First-principles data

| Compound | Symmetry | Method | Thermodynamic critical field at 0 K [mT] |
|---|---|---|---|
| Sc5As4Te | Immm | derived from Eliashberg theory (on r2SCAN's linear response, with PBEsol's spin-orbit correction) | 0 |